Computed values

- Ga2O3 in the amorphous phase, Ga atom (bonded to 4 O; 3.60 Å from the defect) at interstitial H (charge -1; as H on metal; nearest metals Ga at 1.5 Å, Ga at 2.6 Å, Ga at 2.6 Å, Ga at 2.7 Å and Ga at 3.4 Å): r2SCAN (remark: such values missed their lab check; a learned potential made the glass; usually not the lowest form at this charge) nuclear quadrupole coupling constant C_Q of ⁷¹Ga 11.1 MHz, electric field gradient asymmetry parameter 0.36